{"formula": "otherwise H-covered Si(001)-2×1", "case": "band of the Ge-H stretch of GeH2 bonded to two Si (the lower in wavenumber of 2 such; one mode per cell) at the reacting site before the step Cl* + H* → HCl(g) (with both atoms from the first of two neighbouring top atoms that aren't dimerised (SiH-Cl and GeH-H); each site atom also has an outer H), 2.4 nm² cell", "xc": "PBEsol", "remark": "not checked against measurements; rough, from few k-points", "in-plane infrared intensity Ix + Iy per cell [km/mol]": 230}
{"formula": "amorphous InGaZnO4", "case": "O atom (bonded to 2 In, 1 Ga and 1 Zn; 3.70 Å from the defect) at interstitial H (charge -1; as H on metal; nearest metals Ga at 1.6 Å, Zn at 2.0 Å, Ga at 2.8 Å, In at 3.0 Å and Ga at 3.3 Å)", "xc": "HSE06 on r2SCAN geometries", "remark": "such values missed their lab check; a learned potential made the glass; usually not the lowest form at this charge; includes a lasting rearrangement of the glass", "oxygen-17 quadrupolar coupling C_Q [MHz]": 2.41}
{"formula": "transition structure for formation of Al(C2H5)2Cl and SiH2ClCH2CH3 via gas-phase ligand exchange of Al(C2H5)3 with SiH2Cl2", "case": "singlet path", "xc": "ωB97X-D3(BJ)", "imaginary frequency magnitude [1/cm]": 120, "length of the additional Al-Si bond between the two reactants [Å]": 2.77, "Mayer bond order of the extra aluminum–silicon bond connecting the two reactant fragments": 0.15, "total Hirshfeld charge of the reactant 1 fragment [e]": 0.10}
{"formula": "diamond (carbon)", "case": "substitutional O (O_{C}), charge -1, spin 1/2, about Cs symmetry, nucleus: C with 4 C at 1.53 to 1.55 Å, 2.34 Å from the atom with the most spin", "xc": "DD-PBE0 on HSE06 geometries", "A_iso(¹³C) [MHz]": 18.8, "dipolar part of the ¹³C hyperfine interaction, (A∥ − A_iso)/2 [MHz]": 2.23, "local spin population from Voronoi analysis [electrons]": 0.018}
{"formula": "AuCu3-type Sn3Y", "sg": "Pm-3m", "case": "(001) top surface, current along [100], single crystal with fully diffuse surfaces", "xc": "r2SCAN + a Boltzmann size-effect model", "remark": "not checked against measurements; its bulk resistivity comes from a calculation that missed its lab check; the phonons aren't converged", "ρ_film (5 nm, 295 K) [μΩ cm]": 38.1, "ρ_film (10 nm, 295 K) [μΩ cm]": 32.8, "ρ_film (20 nm, 295 K) [μΩ cm]": 30.3}
{"formula": "an isolated pair of neutral Ne and Ga atoms", "case": "lowest electronic state found, head-on collision, by centre-of-mass energy", "xc": "scalar-relativistic r2SCAN", "remark": "not checked against measurements", "turning-point distance for a collision energy of 1000 eV [Å]": 0.4238, "turning-point distance for a collision energy of 3000 eV [Å]": 0.2781}
{"formula": "beta-silicon nitride", "case": "Sn incorporated on the Si sublattice (Sn_{Si}), net spin 0 μB at charge 0 and 1 μB at charge -1", "xc": "HSE06 + one-dimensional multiphonon theory", "remark": "one charge is never the lowest (negative U); near or past the s-wave limit, so it only shows fast capture; such values missed their lab check badly, and real capture can be far faster", "direct multiphonon-emission cross section for conduction-band electron capture at 300 K, q = 0 [cm²]": 2.2e-15, "direct multiphonon-emission cross section for conduction-band electron capture at 150 K, q = 0 [cm²]": 5.5e-16, "direct multiphonon-emission cross section for conduction-band electron capture at 450 K, q = 0 [cm²]": 3.8e-15, "electron capture coefficient Cn at 300 K by direct multiphonon capture, initial charge state 0 [cm³/s]": 3e-08, "apparent activation energy for thermally activated electron capture, from σn(T) near 300 K, capture at charge 0 [eV]": 0.04}
{"formula": "gas-phase reaction Y(OMe)3 + NH3 → Y(NH2)(OMe)2 + MeOH", "xc": "ωB97M-V", "absolute value of the TS imaginary frequency [1/cm]": 464, "TS N-H bond distance (cleaving bond) [Å]": 1.486, "TS Y-O bond distance (cleaving bond) [Å]": 2.285, "TS O-H bond distance (bond being made) [Å]": 1.101, "TS Y-N bond distance (bond being made) [Å]": 2.323}
{"formula": "W(110) (clean surface)", "case": "reaction HfCl4 → HfCl3* + Cl* at a full inhibitor layer of pyridine (bound by pyridine → C5H4N* + ½ H2; 4.7 per nm²), 1.48 nm² cell, gas at 10 Pa", "xc": "transition-state theory on r2SCAN+rVV10", "remark": "not checked against measurements; the inhibitors move aside, over an unknown barrier; with estimated vibrations", "log10 of the first-order pre-exponential factor for reaction of the adsorbed species in s⁻¹ at 250 °C": 13.1}
{"formula": "the reaction cyclo[CCCHCHCH]* → CCHCHCHC* on Al-terminated Al3Ti(110)", "xc": "rev-vdW-DF2", "remark": "not checked against measurements", "ΔrE for separately adsorbed species [eV]": 0.36}
{"formula": "Mg-for-Al substitution at the (101)[010] symmetric tilt grain boundary in the θ phase CuAl2", "case": "substituting for Al 3.5 Å from the boundary plane, one solute atom per 0.92 nm²", "xc": "r2SCAN", "remark": "not checked against measurements; a lower structure of the clean boundary exists", "ΔE_seg from a substitutional site in bulk CuAl2 (negative = attractive) [eV]": 0.07}
{"formula": "(101) surface of α-cristobalite SiO2 bearing 2.4 trimethylsiloxy and 2.4 OH groups per nm²", "case": "etch step (*O)Si(CH3)3 + HCl(g) + H2O(g) → (*O)SiCl(CH3)2 + CH4(g) + H2O(g) (HCl replacing CH3, with H2O as the proton's relay), 1.63 nm² cell", "xc": "r2SCAN+rVV10", "bond length of the newly formed Si–Cl bond in the product state [Å]": 2.07}
{"formula": "ZrO2 with the monoclinic P21/c structure, Ga acceptors on 12.5% of the cation sublattice, O-site vacancies (3.12%) providing charge compensation", "case": "clamped to the polar phase's (001) plane at 0% biaxial strain, in its own lowest orientation, one quasi-random Zr28Ga4O62 cell", "xc": "r2SCAN+rVV10", "mean Bader charge on Ga atoms [e]": 2.01, "mean Bader charge on Zr atoms [e]": 2.67, "mean Bader charge on O atoms [e]": -1.34}
{"formula": "SiO2 on Si(001), model 4", "case": "Si dangling bond (backed by three Si, a model of the Pb1 centre) near the interface, 0.8 Å into the Si from interface 2", "xc": "HSE06", "remark": "one site in one model; this method missed its lab check", "isotropic 29Si hyperfine splitting constant of the atom bearing the most spin density, in the 0 charge state [MHz]": -320.5}
{"formula": "hydroxylated monoclinic HfO2(-111) surface (2.3 terminal OH/nm², 2.3 bridging OH/nm²)", "case": "surface Hf atom (bonded to 6 O, and to O of the adsorbate; 1.8 Å below the adsorbate-free surface's top heavy atom; one of 2 alike) beside reacted acetylacetone (enol) (split into C5H7O2 (on Hf) and H (on O)), coverage 0.76 per nm²", "xc": "r2SCAN on r2SCAN+rVV10 geometries", "remark": "other products may be lower", "ground-state q_Bader(Hf) [e]": 2.67, "Bader atomic charge q(Hf) in the core-hole final state, hole charge counted [e]": 2.82}
{"formula": "Ga_Ir in IrSi(011) (Si-terminated, site depth 3.5 Å)", "case": "axes b < a < c", "xc": "rev-vdW-DF2", "remark": "this method missed its lab check on pure metals; a whole plane shifted sideways, so it may depend on the slab's size", "reaction energy of Ga-for-Ir substitution by GaH3 gas, with 3/2 H2(g) and solid Ir as by-products [eV]": -0.46}